HSE06 on r2SCAN geometries run on a-In–Ga–Zn–O with cation ratio In:Ga:Zn = 4:2:3, O vacancy with one H 3.5 Å away (charge 0; as H on metal; the missing O was bonded to 1 In, 1 Ga and 2 Zn; the metals nearest to the vacant site are In at 1.7 Å, In at 2.2 Å, In at 2.3 Å, Zn at 2.9 Å and Ga at 3.4 Å) (remark: not checked against measurements; a learned potential made the glass; this form is never the stable one in HSE06) finished: RMS field spread σ_B of the whole In, Ga and H EPR hyperfine pattern about its center of gravity = 252.8 mT, rms EPR linewidth ΔB_rms (whole pattern, In, Ga and H hyperfine structure, top-contributing nucleus left out) = 62.2 mT, spin delocalization (participation ratio, fraction of the ~170-atom cell) = 0.053
LAK on r2SCAN geometries run on amorphous In-Zn oxide (In:Zn = 1:1), O vacancy holding one H (charge 0; with one electron trapped on metals) (remark: not checked against measurements; a learned potential made the glass; such forms are almost never the stable ones; some sites may ionize in a larger cell; some sites have a separate and much higher structure than the next lower charge's) finished: mean overall electron spin resonance rms line width due to In, Ga and H hyperfine structure across 6 sites = 310.6 mT, smallest overall electron spin resonance rms line width due to In, Ga and H hyperfine structure among 6 sites = 3.9 mT, σ of the entire EPR pattern (In, Ga and H hfs), max of 6 sites = 808.7 mT, 1σ scatter over 6 sites in the square root of the second central moment of the full ESR spectrum from In, Ga and H hyperfine splittings = 268.1 mT
r2SCAN meta-GGA run on amorphous In-Ga-Zn oxide (In:Ga:Zn = 4:1:1), O vacancy with one H 4.0 Å away (charge 0; as H on metal; the missing O was bonded to 3 In and 1 Ga; the metals nearest to the vacant site are In at 1.8 Å, In at 1.9 Å, In at 2.5 Å, In at 3.3 Å and In at 3.4 Å) (remark: not checked against measurements; a learned potential made the glass; it may ionize in a larger cell; this form is never the stable one in HSE06) finished: RMS field spread σ_B of the whole In, Ga and H EPR hyperfine pattern about its center of gravity = 243.0 mT, rms EPR linewidth ΔB_rms (whole pattern, In, Ga and H hyperfine structure, top-contributing nucleus left out) = 163.7 mT, spin delocalization (participation ratio, fraction of the ~170-atom cell) = 0.059
LAK on r2SCAN geometries run on a-InZnO (In:Zn = 1:3), O vacancy holding one H (charge 0; as H on metal; the missing O was bonded to 1 In and 3 Zn; nearest metals Zn at 1.6 Å, In at 2.1 Å, Zn at 2.1 Å, Zn at 2.1 Å and Zn at 3.1 Å) (remark: not checked against measurements; a learned potential made the glass; it may ionize in a larger cell; this form is never the stable one in HSE06) finished: RMS field spread σ_B of the whole In, Ga and H EPR hyperfine pattern about its center of gravity = 76.9 mT, rms EPR linewidth ΔB_rms (whole pattern, In, Ga and H hyperfine structure, top-contributing nucleus left out) = 3.3 mT, spin delocalization (participation ratio, fraction of the ~150-atom cell) = 0.088
r2SCAN meta-GGA run on a-GaZnO (Ga:Zn = 1:5), O vacancy holding one H (charge 0; as H on metal; the missing O was bonded to 4 Zn; nearest metals Zn at 1.9 Å, Zn at 2.0 Å, Zn at 2.1 Å, Zn at 2.4 Å and Zn at 3.6 Å) (remark: not checked against measurements; a learned potential made the glass; this form is never the stable one in HSE06) finished: RMS field spread σ_B of the whole In, Ga and H EPR hyperfine pattern about its center of gravity = 1.6 mT, rms EPR linewidth ΔB_rms (whole pattern, In, Ga and H hyperfine structure, top-contributing nucleus left out) = 0.5 mT, spin delocalization (participation ratio, fraction of the ~150-atom cell) = 0.051
r2SCAN meta-GGA run on a-In–Ga–Zn–O with cation ratio In:Ga:Zn = 2:3:1, O vacancy holding one H (charge 0; as H on metal; the missing O was bonded to 2 In, 1 Ga and 1 Zn; nearest metals In at 2.0 Å, Zn at 2.2 Å, Ga at 2.4 Å, In at 2.9 Å and Ga at 3.5 Å) (remark: not checked against measurements; a learned potential made the glass; it may ionize in a larger cell; this form is never the stable one in HSE06) finished: RMS field spread σ_B of the whole In, Ga and H EPR hyperfine pattern about its center of gravity = 97.9 mT, rms EPR linewidth ΔB_rms (whole pattern, In, Ga and H hyperfine structure, top-contributing nucleus left out) = 63.2 mT, spin delocalization (participation ratio, fraction of the ~170-atom cell) = 0.040
HSE06 on r2SCAN geometries run on a-InGaO (In:Ga = 1:5), O vacancy with one H 2.1 Å away (charge 0; as H on metal; the missing O was bonded to 3 Ga; the metals nearest to the vacant site are Ga at 1.7 Å, Ga at 2.2 Å, Ga at 2.4 Å, Ga at 3.2 Å and Ga at 3.4 Å) (remark: not checked against measurements; a learned potential made the glass; this form is never the stable one in HSE06) finished: RMS field spread σ_B of the whole In, Ga and H EPR hyperfine pattern about its center of gravity = 158.7 mT, rms EPR linewidth ΔB_rms (whole pattern, In, Ga and H hyperfine structure, top-contributing nucleus left out) = 4.1 mT, spin delocalization (participation ratio, fraction of the ~180-atom cell) = 0.017
r2SCAN meta-GGA run on amorphous In-Ga oxide (In:Ga = 3:1), O vacancy (charge +1; the missing O was bonded to 2 In and 1 Ga; nearest metals Ga at 1.7 Å, In at 2.3 Å, In at 2.4 Å, In at 3.1 Å and Ga at 3.5 Å) (remark: not checked against measurements; a learned potential made the glass; this form is never the stable one in HSE06) finished: RMS field spread σ_B of the whole In, Ga and H EPR hyperfine pattern about its center of gravity = 70.8 mT, rms EPR linewidth ΔB_rms (whole pattern, In, Ga and H hyperfine structure, top-contributing nucleus left out) = 17.3 mT, spin delocalization (participation ratio, fraction of the ~180-atom cell) = 0.039
r2SCAN meta-GGA run on InGaZnO4 with an amorphous structure, O vacancy holding one H (charge 0; as H on metal; the missing O was bonded to 1 In, 1 Ga and 2 Zn; nearest metals Ga at 2.0 Å, Zn at 2.2 Å, In at 2.3 Å, Zn at 2.4 Å and In at 3.5 Å) (remark: not checked against measurements; a learned potential made the glass; it may ionize in a larger cell; this form is never the stable one in HSE06) finished: RMS field spread σ_B of the whole In, Ga and H EPR hyperfine pattern about its center of gravity = 132.4 mT, rms EPR linewidth ΔB_rms (whole pattern, In, Ga and H hyperfine structure, top-contributing nucleus left out) = 26.5 mT, spin delocalization (participation ratio, fraction of the ~170-atom cell) = 0.028
LAK on r2SCAN geometries run on a-In–Ga–Zn–O with cation ratio In:Ga:Zn = 2:1:3, O vacancy with one H 3.0 Å away (charge 0; as H on metal; the missing O was bonded to 2 In and 2 Zn; the metals nearest to the vacant site are In at 1.8 Å, Zn at 2.1 Å, Zn at 2.1 Å, Zn at 2.5 Å and Zn at 3.4 Å) (remark: not checked against measurements; a learned potential made the glass; the structure isn't a minimum in HSE06; this form is never the stable one in HSE06) finished: RMS field spread σ_B of the whole In, Ga and H EPR hyperfine pattern about its center of gravity = 305.2 mT, rms EPR linewidth ΔB_rms (whole pattern, In, Ga and H hyperfine structure, top-contributing nucleus left out) = 9.7 mT, spin delocalization (participation ratio, fraction of the ~160-atom cell) = 0.054
LAK on r2SCAN geometries run on a-In–Ga–Zn–O with cation ratio In:Ga:Zn = 1:3:2, O vacancy holding one H (charge 0; as H on metal; the missing O was bonded to 1 In and 2 Ga; nearest metals Ga at 1.7 Å, In at 2.2 Å, Ga at 2.8 Å, Ga at 2.8 Å and Ga at 3.3 Å) (remark: not checked against measurements; a learned potential made the glass; this form is never the stable one in HSE06) finished: RMS field spread σ_B of the whole In, Ga and H EPR hyperfine pattern about its center of gravity = 144.8 mT, rms EPR linewidth ΔB_rms (whole pattern, In, Ga and H hyperfine structure, top-contributing nucleus left out) = 7.2 mT, spin delocalization (participation ratio, fraction of the ~170-atom cell) = 0.026
LAK on r2SCAN geometries run on a-InGaO (In:Ga = 1:1), O vacancy (charge +1) (remark: not checked against measurements; a learned potential made the glass; such forms are almost never the stable ones; some sites may ionize in a larger cell; some sites aren't minima in HSE06) finished: mean overall electron spin resonance rms line width due to In, Ga and H hyperfine structure across 27 sites = 220.5 mT, smallest overall electron spin resonance rms line width due to In, Ga and H hyperfine structure among 27 sites = 48.1 mT, σ of the entire EPR pattern (In, Ga and H hfs), max of 27 sites = 806.5 mT, 1σ scatter over 27 sites in the square root of the second central moment of the full ESR spectrum from In, Ga and H hyperfine splittings = 200.3 mT